regular Si-Si bond near the SiO2/Si(001) interface, 0.2 Å into the amorphous SiO2 from interface 2, total charge +1, reaction: Si-H-Si → Si-Si + H on a nearby anion / r2SCAN + harmonic transition-state theory (remark: one path at one site in one model; only H's modes are counted; no tunnelling; not checked against measurements) / kinetic isotope effect on the forward rate, hydrogen over deuterium (at 125 °C): 2.5 / kinetic isotope effect on the forward rate, hydrogen over deuterium (at 400 °C): 1.9